Simulation summary

CsZnScS3 (Cmcm)
functional: r2SCAN, of the electrons alone, at long wavelengths
Δn: 0.335
n: 2.235

PON (Pnma)
functional: HSE06, of the electrons alone, at long wavelengths
Δn: 0.231
n: 1.684

wurtzite-stannite Ag2ZnGeS4
functional: r2SCAN, of the electrons alone, at long wavelengths
Δn: 0.116
n: 2.523

LiCaLaN2 (P3m1)
functional: r2SCAN, of the electrons alone, at long wavelengths
Δn: 0.103
n: 2.552

CaMg5Sb4 (P-3m1)
functional: r2SCAN, of the electrons alone
Δn: 0.113
n: 3.154

SiO2 (Pmn21)
functional: r2SCAN, of the electrons alone, at long wavelengths
Δn: 0.010
n: 1.464
observed: SiO2 (amorphous): refractive index = 1.46 (glass); SiO2 (quartz, P3121): size of the birefringence = 0.009 (approximate value)

KVBr6 (R-3)
functional: r2SCAN, of the electrons alone, at long wavelengths
Δn: 0.268
n: 3.149

CsRb2I6Br (C2/m)
functional: r2SCAN, of the electrons alone, at long wavelengths
Δn: 0.827
n: 2.022

Ca5O(O2)4 (R-3m)
functional: HSE06, of the electrons alone, at long wavelengths
Δn: 0.128
n: 1.694

KGeI3 (Cc)
functional: r2SCAN, of the electrons alone, at long wavelengths
Δn: 0.281
n: 2.313

cubic BaZrO3
functional: HSE06, of the electrons alone, at long wavelengths
Δn: 0.000
n: 2.060

TlTaBr5Cl3 (P1)
functional: r2SCAN, of the electrons alone, at long wavelengths
Δn: 0.421
n: 2.123

KGe2SiP3 (Pmc21)
functional: r2SCAN, of the electrons alone, at long wavelengths
Δn: 0.743
n: 2.674

3R-LaCuO2
functional: HSE06, of the electrons alone, at long wavelengths
Δn: 0.125
n: 2.001

TlAuCl4 (P4/mcc)
functional: r2SCAN, of the electrons alone, at long wavelengths
Δn: 0.460
n: 2.225

ZrBr4 (P2/c)
functional: r2SCAN, of the electrons alone, at long wavelengths
Δn: 0.140
n: 1.967

NaBaP (P-62m)
functional: r2SCAN, of the electrons alone, at long wavelengths
Δn: 0.022
n: 2.703

LiSrSb (P63/mmc)
functional: r2SCAN, of the electrons alone, at long wavelengths
Δn: 0.219
n: 2.903

Al3AsO6 (P-3)
functional: r2SCAN, of the electrons alone, at long wavelengths
Δn: 0.058
n: 1.784

SrCaNF (R3m)
functional: r2SCAN, of the electrons alone
Δn: 0.184
n: 2.044

MoSe2O7 (P1)
functional: r2SCAN, of the electrons alone, at long wavelengths
Δn: 0.315
n: 2.052

NbSi2P4H (P63/mmc)
functional: r2SCAN, of the electrons alone, at long wavelengths
Δn: 0.486
n: 3.270

CsGaSe3 (P21/c)
functional: r2SCAN, of the electrons alone, at long wavelengths
Δn: 0.226
n: 2.154

RbBr2 (I4/mmm)
functional: r2SCAN, of the electrons alone, at long wavelengths
Δn: 0.997
n: 1.946